DFT results

Silicon-site germanium in α-Si3N4 (P31c) (on the 6c site with 4 N neighbours at a mean 1.74 Å) was studied in r2SCAN with HSE06 band edges, where its most positive stable charge state equals 0.00 e and its lowest stable charge state equals -2 e.
Aluminum-site cadmium in CuAu-ordered Ga0.5Al0.5As (an ordered alloy) was studied in r2SCAN with HSE06 band edges (remark: this method missed its lab check), where its most positive stable charge state equals 0.00 e and its lowest stable charge state equals -1 e.
An argon interstitial defect in zinc indium gallium oxide ZnInGaO4 (R3m) was studied in HSE06 (remark: the carriers may be the host's own; a lower state may be missing; this method missed its lab check), where its most positive stable charge state equals 2 e and its lowest stable charge state equals 0.00 e.
Germanium-site zinc in ordered Ge0.25Si0.75 (P-4m2) (an ordered alloy) was studied in HSE06 (remark: a further charge may be stable; this method missed its lab check), where its most positive stable charge state equals 0.00 e and its lowest stable charge state equals -2 e.
Aluminum-site ruthenium in cubic AlAs was studied in DD-RSH-CAM, where its most positive stable charge state equals 1 e.
A copper interstitial defect in sphalerite ZnTe was studied in HSE06 (remark: a lower state may be missing; a further charge may be stable; this method missed its lab check), where its most positive stable charge state equals 1 e.
Re on Mo's site in free-standing monolayer MoS2 (2H) under 4% biaxial tension was studied in HSE06, where its maximum stable charge state equals 1 e and its most negative stable charge state equals 0.00 e.
Within r2SCAN with HSE06 band edges, zirconium-site bismuth in monoclinic ZrO2 (remark: a further charge may be stable; this method missed its lab check) is found to have a most positive stable charge state of 1 e and a lowest stable charge state of -1 e.
Barium-site chromium in rhombohedral BaTiO3 (R3m) was studied in DD-RSH-CAM (remark: a further charge may be stable; this method missed its lab check), where its most positive stable charge state equals 3 e and its lowest stable charge state equals 0.00 e.
A tantalum interstitial defect in diamond-cubic Ge (Fd-3m) was studied in DD-RSH-CAM (remark: a lower state may be missing; a charge may not be stable; this method missed its lab check), where its most positive stable charge state equals 2 e.
A fluorine interstitial defect in As2Se3 (C2/m) was studied in HSE06 (remark: a lower state may be missing; this method missed its lab check), where its most positive stable charge state equals 1 e and its lowest stable charge state equals -1 e.
Within HSE06, aluminum-site molybdenum in cubic AlSb is found to have a most positive stable charge state of 1 e.
Within dielectric-dependent range-separated hybrid r2SCAN, a vacancy of W in free-standing monolayer WS2 (2H) under 2% biaxial compression (remark: a further charge may be stable) is found to have a maximum stable charge state of 1 e and a most negative stable charge state of -2 e.
A hydrogen interstitial defect in B-Ta2O5 was studied in DD-RSH-CAM (remark: a lower state may be missing; not checked against measurements), where its most positive stable charge state equals 1 e and its lowest stable charge state equals -1 e.
Zirconium-site indium in ordered Hf0.5Zr0.5O2 (P-1) (an ordered alloy) was studied in DD-RSH-CAM (remark: a further charge may be stable; this method missed its lab check), where its most positive stable charge state equals 3 e and its lowest stable charge state equals -1 e.
Within HSE06, tin-site gold in tetragonal rutile SnO2 (remark: a lower state may be missing; a further charge may be stable) is found to have a most positive stable charge state of 1 e and a lowest stable charge state of -1 e.
Within r2SCAN+rVV10 with HSE06 band edges, arsenic-site chlorine in zinc-blende InAs (remark: this method missed its lab check) is found to have a most positive stable charge state of 2 e and a lowest stable charge state of 0.00 e.
Within r2SCAN+rVV10 with HSE06 band edges, selenium-site arsenic in 2H-MoSe2 (remark: this method missed its lab check) is found to have a most positive stable charge state of 0.00 e and a lowest stable charge state of -1 e.
Lithium-site boron in LiNbO3-type LiTaO3 was studied in HSE06 (remark: a further charge may be stable), where its most positive stable charge state equals 2 e and its lowest stable charge state equals 0.00 e.
Within DD-RSH-CAM, gallium-site beryllium in ordered Ga0.125Al0.875N (Cm) (an ordered alloy) (remark: a further charge may be stable; this method missed its lab check) is found to have a most positive stable charge state of 0.00 e and a lowest stable charge state of -1 e.
Within r2SCAN with HSE06 band edges, oxygen-site hydrogen in A-type La2O3 (on the 1a site with 6 La + 6 O neighbours at a mean 2.94 Å) (remark: a lower state may be missing; a further charge may be stable; this method missed its lab check) is found to have a most positive stable charge state of 1 e.
Boron-site tantalum in Al7BN8 (Cm) (an ordered alloy) was studied in r2SCAN with HSE06 band edges, where its most positive stable charge state equals 2 e.
Within DD-RSH-CAM, silicon-site tantalum in 3C-SiC (F-43m) (remark: a further charge may be stable) is found to have a most positive stable charge state of 1 e and a lowest stable charge state of 0.00 e.
A magnesium interstitial defect in rutile (TiO2) was studied in DD-RSH-CAM (remark: a lower state may be missing; a further charge may be stable; this method missed its lab check), where its most positive stable charge state equals 2 e and its lowest stable charge state equals 0.00 e.
Within r2SCAN+rVV10 with HSE06 band edges, interstitial Ru in rhombohedral Sb2Te3 (R-3m) (remark: a lower state may be missing; a further charge may be stable; a charge may not be stable; this method missed its lab check) is found to have a most positive stable charge state of 1 e and a lowest stable charge state of -2 e.
Tungsten-site erbium in 2H-WSe2 was studied in HSE06 (remark: not checked against measurements), where its most positive stable charge state equals 0.00 e.
Within r2SCAN with HSE06 band edges, a chlorine interstitial defect in ceria (CeO2) (Fm-3m) (remark: a lower state may be missing; a further charge may be stable) is found to have a most positive stable charge state of 5 e and a lowest stable charge state of -1 e.
Aluminum-site hafnium in yttrium aluminum nitride YAl3N4 (Cm) (an ordered alloy, on the 2a site with 4 N neighbours at a mean 1.95 Å) was studied in DD-RSH-CAM (remark: a further charge may be stable; this method missed its lab check), where its most positive stable charge state equals 1 e and its lowest stable charge state equals 0.00 e.
Within HSE06, Cr on Bi's site in rhombohedral Bi2Te3 (R-3m) (remark: this method missed its lab check) is found to have a most positive stable charge state of 0.00 e and a lowest stable charge state of -1 e.
Within HSE06, Ca on Pb's site in PbZrO3 (Pbam) (on the 4h site with 8 O neighbours at a mean 2.73 Å) is found to have a most positive stable charge state of 2 e.
Within HSE06, a silver interstitial defect in zinc-blende Ge0.5Si0.5 (remark: a lower state may be missing; this method missed its lab check) is found to have a most positive stable charge state of 1 e and a lowest stable charge state of 0.00 e.
Within DD-RSH-CAM, gallium-site zirconium in zinc-blende GaSb (remark: this method missed its lab check) is found to have a most positive stable charge state of 1 e and a lowest stable charge state of -1 e.